Within BSE on r2SCAN, Ho4MgS7 (Cm) (element: S, site: S7) is found to have an E_CBM − E_peak for the first S K-edge XANES peak (BSE) of -4.6 eV and a X-ray linear dichroism (XLD) at the sulfur K edge of 0.15 Mb.
Within BSE on r2SCAN, LiMoS2 (P-1) (element: S, site: S4) is found to have an E_CBM − E_peak for the first S K-edge XANES peak (BSE) of -0.4 eV and a X-ray linear dichroism (XLD) at the sulfur K edge of 0.16 Mb.